Calculated properties

trigonal BaBi₂O₆ (space group P3̄1m, #162)
functional: PBEsol, with HSE06's band energies
product of the electron mobility and the 3/2 power of the relative DOS effective mass: 16 cm2/V·s
electron mobility along the c axis of a tetragonal, trigonal or hexagonal crystal: 34 cm2/V·s

trigonal Cu₂InGaO₄ (space group P3̄m1, #164)
functional: PBEsol, with HSE06's band energies
product of the electron mobility and the 3/2 power of the relative DOS effective mass: 56 cm2/V·s
electron mobility along the c axis of a tetragonal, trigonal or hexagonal crystal: 200 cm2/V·s